rhombohedral perovskite LAO, N–vacancy complex (N_O–Vac_O), charge +1, atom: O with 2 Al at 1.77 to 1.89 Å and 4 La at 2.55 to 2.90 Å, 3.8 Å from the defect by PBEsol ΔSCF on r2SCAN geometries (remark: such values missed their lab check) => core-level O 1s binding-energy shift (relative to the perfect crystal) 0.54 eV
amorphous InGaZnO4 (cooled at 270 K/ps), O atom (bonded to 1 In, 1 Ga and 2 Zn; 3.01 Å from the defect) at interstitial H (charge +1; as a hydroxyl; nearest metals Zn at 2.6 Å, In at 2.6 Å, In at 2.7 Å, Zn at 2.9 Å and Ga at 3.2 Å) by r²SCAN (remark: not checked against measurements; a learned potential made the glass; includes a lasting rearrangement of the glass; without the cell's charged background, about 0.2 eV higher per unit of positive charge; with the core hole its sign may differ) => initial-state O 1s binding-energy shift (relative to its element's mean in the defect-free film) -0.11 eV, initial-state O 1s binding-energy shift (relative to the same atom without the defect) 0.03 eV
4H-SiC (P63mc), Al on C's site, on the quasi-cubic site of C, net spin 1 μB at charge +4 and 2 μB at charge +3 by DD-r2SCAN (remark: it has rearranged away from the named sites; the spin is unsure; one vibration describes it poorly; such values missed their lab check) => Huang Rhys factor (charge +4, from the geometry of charge +3) 23, effective phonon energy (charge +4, along the +4/+3 configuration coordinate) 33 meV, Huang Rhys factor (charge +3, from the geometry of charge +4) 30, effective phonon energy (charge +3, along the +4/+3 configuration coordinate) 33 meV, emission width at 0 K (electron capture at charge +4) 0.26 eV
reaction Ru(CH2CHCH2)2(cod)* → Ru(CH2CHCH2)(CH2CCH2)(cod)* + H* on Ru(0001) precovered with 7.5 NH per nm², 1.59 nm² cell, cod: 1,5-cyclooctadiene by harmonic transition-state theory on r2SCAN+rVV10//rev-vdW-DF2 (remark: the same calculation in rev-vdW-DF2 missed its lab check on clean surfaces' barriers; the layer has a lower arrangement that the search missed; may be too fast, as any rise to the separated fragments isn't counted) => log10 of the forward rate constant in s⁻¹ (200 °C) 9.9, log10 of the forward rate constant in s⁻¹ (300 °C) 10.4, log10 of the forward rate constant in s⁻¹ (400 °C) 10.8
aqueous cleavage of the Ge-O bond of Ge(GeH3)2(OH)-OGeH3 (a cluster model of germanium's native oxide) by acid hydrolysis with H3O⁺, 3 added explicit waters, c(etchant) = 1 mol/L, along the associative path by ωB97M-V/SMD//B3LYP-D4 (remark: this method missed its lab check) => gas-phase electronic part of the Gibbs energy barrier at 25 °C -92.6 kJ/mol, continuum solvation part of the Gibbs energy barrier at 25 °C 52.0 kJ/mol, zero-point part of the Gibbs energy barrier at 25 °C 11.1 kJ/mol, thermal enthalpy part of the Gibbs energy barrier at 25 °C -3.2 kJ/mol, entropic (-TΔS) part of the Gibbs energy barrier at 25 °C 63.5 kJ/mol
perovskite SrZrO3 with 1 Zn for Zr and 1 O vacancy in 8 formula units, lowest arrangement found, stress-free, space group P1, pseudocubic axes a ≤ b ≤ c, single domain at 0 K and fixed strain by LDA (remark: the same calculation in r2SCAN+rVV10 missed its lab check) => lowest principal static permittivity 24.5, middle principal static permittivity 27.7, highest principal static permittivity 32.1
reaction Al(EtCp)(CH3)* → Al(CH3)* + (EtCp)* on Al-terminated Ni2Al3(10-11) by RPBE//rev-vdW-DF2 (remark: this method puts whole depositions too far uphill; an adsorbate's ring lies on the surface, and has nearly left its metal) => reaction energy (each species adsorbed separately) -1.07 eV
sinoite (disilicon dinitride oxide), B–vacancy complex (B_Si–Vac_O), global-minimum configuration found for each charge state by DD-r2SCAN (remark: not checked against measurements) => lowest principal value of the elastic dipole (positive if it expands the crystal) (charge +1, Fermi level at the valence band top) -6.2 eV, middle principal value of the elastic dipole (positive if it expands the crystal) (charge +1, Fermi level at the valence band top) -3.8 eV, highest principal value of the elastic dipole (positive if it expands the crystal) (charge +1, Fermi level at the valence band top) -0.2 eV
monoclinic hafnia (P21/c), Sn–Ta complex (Sn_Hf–Ta_Hf), spin magnetic moments of 0 and 1 μB in charge states +1 and 0, respectively, metastable in charge state 0 by HSE06 (remark: one charge is never the lowest (negative U); such energies were too low in their lab check) => vertical emission energy if radiative (electron capture at charge +1) 0.30 eV, vertical photoionization energy (electron release from charge 0) 1.98 eV
α-cristobalite SiO2(101) surface with a single-silanol density of 4.9 nm⁻², reaction O-Ni(iPr-amd)* + N2H4 → O-Ni(NHNH2)* + HiPr-amd (co-reactant's ligand exchange; following O-H* + Ni(iPr-amd)2 → O-Ni(iPr-amd)* + HiPr-amd; the grafted Ni is bonded to one O and one OH of the surface; iPr-amd = N,N'-diisopropylacetamidinato), in-plane supercell area 1.63 nm² by transition-state theory on RPBE//r2SCAN+rVV10 (remark: r2SCAN+rVV10 missed its lab check on barriers; a higher saddle may lie on the way; a spin crossing wasn't calculated; the products lie above the transition state; the reference surface isn't in its lowest form; the reference surface relaxed to a lower form; the surface rearranged as it relaxed) => log10 of the rate constant of crossing the barrier in s⁻¹ (from the adsorbed state, 300 °C) 9.1, log10 of the rate constant of crossing the barrier in s⁻¹ (from the adsorbed state, 400 °C) 9.7
Co(CO)3(NO) adsorbed on Si-terminated CoSi2(111) precovered with 5.4 I per nm², 1.12 nm² cell by r2SCAN+rVV10//rev-vdW-DF2 (remark: the same calculation in rev-vdW-DF2 missed its lab check on clean surfaces) => adsorption energy (negative if bound) -0.42 eV, change in adsorption energy from the clean surface (positive if weaker) 0.04 eV
amorphous gallium zinc oxide with an atomic Ga:Zn ratio of 1:5, O atom (bonded to 1 Ga and 3 Zn; 2.62 Å from the defect) at an O vacancy (charge 0; the missing O was bonded to 2 Ga and 1 Zn; nearest metals Ga at 1.3 Å, Ga at 1.5 Å, Zn at 2.6 Å, Zn at 3.1 Å and Zn at 3.1 Å) by LAK on r2SCAN geometries (remark: such values missed their lab check; a learned potential made the glass) => quadrupole coupling C_Q of ¹⁷O 2.72 MHz
gas-phase protolysis TiCpCl3 + HI → TiCpCl2I + HCl by r2SCAN-D4//ωB97X-D3(BJ) (remark: the same calculation in ωB97M-V missed its lab check on transition metals' reaction enthalpies) => reaction enthalpy at 298 K 9.6 kJ/mol
borosilicate glass with four B to 15 Si (modelled as Si30B8O72), reaction Si-O + NH3 → Si-NH2 + H-O of one molecule with one Si-O bond, at one 1.61 Å bond picked as typical, with the attacked Si bonded to 4 O, and the leaving O to 2 Si at an angle of 148° to the bond, with the molecule beside it, before it reacts by r2SCAN+rVV10 (remark: the glass is a bond-switching model) => distance from the attacked Si to the leaving O 1.61 Å, distance from the attacked Si to the molecule's N 5.21 Å, distance from the molecule's N to the transferred H 1.02 Å, distance from the leaving O to the transferred H 4.46 Å
HZO (Pc), Al–W complex (Al_Hf–W_Hf), ordered alloy, ground-state structure in each charge state by DD-r2SCAN (remark: the supercell may bias an open shell's anisotropy; not checked against measurements) => slope of the formation energy with tensile biaxial strain in the (001) plane (charge -1, Fermi level at the valence band top) 93 meV/%, slope of the formation energy with tensile strain under uniaxial stress along [100] (charge -1, Fermi level at the valence band top) 24 meV/%
wurtzite AlN (P63mc), Cr on Al's site, charge -1, spin 2, about C3v symmetry, nucleus: Al with 4 N at 1.85 to 1.91 Å, 3.08 Å from the atom with the most spin, mean of 3 alike by DD-PBE0 on HSE06 geometries (remark: the isotropic part lacks core polarization) => isotropic ²⁷Al hyperfine coupling a 2.27 MHz, axial ²⁷Al hyperfine coupling b (A∥ = a + 2b) 0.67 MHz
F interstitial at the coincidence-lattice interface between B20-type CoSi(001) and Ru(0001), solute coverage 1 atom per 0.96 nm², 5:15 coincidence cell, 11.6° rotation, Ru strained 2.5% and -1.4% by RPBE (remark: the same calculation in r2SCAN missed its lab check; an idealized interface, with no sites tried inside the Ru; the interface was relaxed in a higher electronic state; the host has moments that may be an artifact; the conductor would break within itself first) => Rice-Wang change in the work of separation per solute atom (negative if embrittling) (solute on the Ru fracture surface) -3.14 eV
tetragonal (P42/nmc) ZrO2 with Ho on 6.25% of the cation sites and compensating vacancies on 1.56% of the O sites, stress-free, one quasi-random Zr30Ho2O63 cell by r2SCAN+rVV10 (remark: not checked against measurements) => mean optical permittivity 5.05
saddle point for the gas-phase BBr3 + CH3SH → BBr2SCH3 + HBr protonolysis reaction, reaction path with spin multiplicity 1 by ωB97X-D3(BJ) => magnitude of the imaginary frequency 967 cm-1, total Hirshfeld charge on the first reactant's atoms -0.21 e
a-InGaZnO (In:Ga:Zn = 1:4:1), H atom (neighbours Ga at 1.53 Å (which has 3 O); nearest O at 2.72 and 2.82 Å) at an O vacancy holding one H (charge -1; as H on metal; the missing O was bonded to 3 Ga; nearest metals Ga at 1.7 Å, Ga at 1.7 Å, Ga at 1.7 Å, Ga at 3.5 Å and Ga at 3.7 Å) by HSE06 on r2SCAN geometries (remark: such values missed their lab check, which had only other elements; a learned potential made the glass; metals trap two of the electrons, and in HSE06 such forms are almost never as stable as charge +1) => quadrupole coupling C_Q of ²H 0.084 MHz, field-gradient asymmetry η 0.02
amorphous In-Zn oxide (In:Zn = 1:5), O atom (bonded to 4 Zn; 3.55 Å from the defect) at interstitial H (charge +1; as a hydroxyl; nearest metals Zn at 2.2 Å, Zn at 2.4 Å, Zn at 2.5 Å, Zn at 2.6 Å and Zn at 3.0 Å) by r²SCAN (remark: not checked against measurements; a learned potential made the glass; includes a lasting rearrangement of the glass; without the cell's charged background, about 0.2 eV higher per unit of positive charge; with the core hole its sign may differ) => initial-state O 1s binding-energy shift (relative to its element's mean in the defect-free film) 0.62 eV, initial-state O 1s binding-energy shift (relative to the same atom without the defect) 0.53 eV
a-InGaZnO (In:Ga:Zn = 1:2:1), O atom (bonded to 1 In, 2 Ga and 1 Zn; 3.75 Å from the defect) at an O vacancy holding two H (charge +2; as one H on metal and a hydroxyl; the missing O was bonded to 2 Ga and 1 Zn; nearest metals Ga at 1.6 Å, Zn at 2.7 Å, Ga at 2.8 Å, Ga at 2.8 Å and Ga at 3.1 Å) by LAK on r2SCAN geometries (remark: such values missed their lab check; a learned potential made the glass) => quadrupole coupling C_Q of ¹⁷O -1.07 MHz
amorphous Ta3N5, reaction Ta-N + H2S → Ta-SH + H-N of one molecule with one Ta-N bond, at one 2.01 Å bond picked for a low transition state and as typical, with the attacked Ta bonded to 5 N, and the leaving N to 3 Ta at angles of 101° and 141° to the bond, before the molecule comes by r2SCAN+rVV10 (remark: a learned potential made the glass) => Bader charge of the attacked Ta 2.44 e, Bader charge of the leaving N -1.58 e
β-silicon nitride, Ir interstitial defect, charge +1, spin 1, about S6 symmetry, nucleus: N with 3 Si at 1.76 Å and 1 Ir at 2.46 Å, 2.46 Å from the atom with the most spin, mean of 6 alike by r2SCAN on HSE06 geometries => quadrupole coupling eQVzz/h of ¹⁴N -1.10 MHz, net spin on the atom (in its Voronoi cell) 0.074 electrons